Calculated properties

[B2GP-PLYP-D3(BJ)//ωB97X-D3(BJ)] WH₂Cl₂⁻ + Cl dissociation channel of electron attachment to an isolated WH₂Cl₃ molecule (remark: not checked against measurements; a structure keeps a stray imaginary mode): thermodynamic threshold (T = 0 K) = 1.94 eV
[RPBE//rev-vdW-DF2] adsorbed SiFI₂ on Co/Si-terminated CoSi(100) (remark: the same calculation in rev-vdW-DF2 missed its lab check; some starts fell apart, so it may be short-lived): ΔE_form (ref. HF(g), SiH₄(g), HI(g), H₂(g)) = -3.54 eV
[r²SCAN] Σ59 (3 3 10)[1-10] symmetric tilt grain boundary in bcc Mo: largest cavity radius, center to nearest nucleus = 2.23 Å
[r2SCAN+rVV10] Ga/Nb co-doped tetragonal Hf₀.₅Zr₀.₅O₂ (P42/nmc) with 12.5% Ga and 12.5% Nb on the cation sites, relaxed lattice parameters and positions (zero stress), one Hf₁₂Zr₁₂Ga₄Nb₄O₆₄ SQS, no configurational averaging (remark: not checked against measurements; the tetragonal cell is distorted, and is tetragonal only on average): ⟨ε∞⟩ = 4.96
[PBE0-D3(BJ)//ωB97X-D3(BJ)] the gas-phase dissociative ionization e⁻ + C2H5Cl → CH3CHCl + H⁺ + 2 e⁻, parent molecule: chloroethane: thermodynamic threshold (T = 0 K) = 17.56 eV
[HSE] Zr adatom on free-standing monolayer 2H-WS₂ (remark: the same atoms are lower as another defect; not checked against measurements): neutral formation energy referenced to hcp Zr = 3.88 eV
[r²SCAN] a-In–Ga–Zn–O with cation ratio In:Ga:Zn = 1:1:2, O atom (bonded to 1 In, 1 Ga and 2 Zn; 3.23 Å from the defect) at an O vacancy (charge +2; the missing O was bonded to 1 In, 1 Ga and 2 Zn; nearest metals Zn at 2.4 Å, Zn at 2.4 Å, Ga at 2.6 Å, Zn at 3.3 Å and Ga at 3.4 Å) (remark: such values missed their lab check; a learned potential made the glass; includes a lasting rearrangement of the glass): C_Q(¹⁷O) = 3.05 MHz, ηQ = 0.73
[transition-state theory on ωB97M-V//r2SCAN+rVV10] amorphous HfO₂ surface with an OH density of 6.7 nm⁻², MoO2Cl2 adsorbed on a full inhibitor layer of acetic acid (bound by AcOH + OH* → C2H3O2* + H2O; 6.7 per nm²), lateral cell area 1.19 nm², under 10 Pa of gas (remark: not checked against measurements; one patch of a glass that a learned potential made; with estimated vibrations): log10 of the fractional coverage of physisorbed or chemisorbed intact molecules in equilibrium with the gas at 400 °C, not counting reactions = -5.9
[r2SCAN+rVV10] La-substituted polar orthorhombic HfO₂ with La on 6.25% of cation sites and 1.56% of the O sites vacant to compensate it, coherently strained (001) film, -3% biaxial, disorder represented by one Hf₃₀La₂O₆₃ quasirandom cell, single ferroelectric domain, 1-axis long, 3-axis parallel to the fluorite-referenced polarization (remark: functionals disagree widely): clamped-ion term e33^(0) = 0.60 C m⁻², ion-relaxation contribution to e33 = -0.89 C m⁻²
[transition-state theory on r2SCAN+rVV10] one Ar atom on freestanding O-doped porous graphene (one C₆ ring removed, O substituting for the 6 rim atoms) (remark: not checked against measurements; rough, by a factor of ten or more; no tunnelling): log10 of the through-sheet barrier-crossing rate (s⁻¹ per pore, from the gas phase at 1 bar, 25 °C) = 0.4, log10(A/s⁻¹) for barrier crossing through the sheet, per pore, from the gas at 1 bar and 25 °C = 5.9, log10 of the through-sheet barrier-crossing rate (s⁻¹ per pore, from the gas phase at 1 bar, 400 °C) = 3.7, log10(A/s⁻¹) for barrier crossing through the sheet, per pore, from the gas at 1 bar and 400 °C = 6.1
[CCSD(T)//ωB97X-D3(BJ)] dissociative (e,2e) reaction of gas-phase TeOF₂ leading to neutral TeOF and the F⁺ ion (remark: not checked against measurements): thermodynamic threshold (T = 0 K) = 21.54 eV
[optB88-vdW//rev-vdW-DF2] reaction AlCl₃* + ScI₃* → AlCl₃I* + ScI₂* on the Al/Sc-terminated Al₃Sc(111) surface (remark: this method puts whole depositions too far uphill): ΔE of reaction with adsorbates at infinite separation = 1.29 eV
[PBEsol on r2SCAN geometries] Re (P6₃/mmc, #194), W_Re (remark: not checked against measurements): dissolution energy of W, referenced to bulk W = 0.52 eV
[r²SCAN] Ni₂Si (Pnma, #62), Al_Ni, Ni site, Wyckoff 4c, nearest neighbor Si, dNN = 2.32 Å (remark: not checked against measurements): E_f − E_f,min for Al sites, Ni-rich limit bounded by zero native defect formation energy = 2.46 eV, E_f − E_f,min for Al sites, Si-rich limit bounded by zero native defect formation energy = 0.00 eV, ΔEf relative to the most stable Al site (midpoint chemical potentials) = 0.78 eV
[HSE06 (relaxed in HSE06)] F_i in amorphous InGaZnO₄ generated with a cooling rate of 3 K/ps, at a site where it rests at charge -1 as a fluoride ion, with F bonded to Zn at 2.09 Å, Ga at 2.13 Å, In at 2.32 Å, Fermi level at the conduction band minimum, against ½F2 (remark: a learned potential made the glass; not checked against measurements; one site in one model): formation energy in charge state -1 = -3.00 eV
[r²SCAN] ZrN (Fm-3m), free-standing 0.81 nm diameter [110] nanowire, 14 atoms per repeat, as Zr7N7, 300 K, current along the wire, by projection on atomic spheres (remark: magnetic here, unlike the bulk, perhaps spuriously; a lower magnetic state may have been missed): ballistic conductance fraction at undercoordinated sites = 75.0 %